{"compound": "AsS2", "space_group": "No. 5", "system": "sheet, 3 layers thick", "method": "HISS", "computed band gap [eV]": 3.3}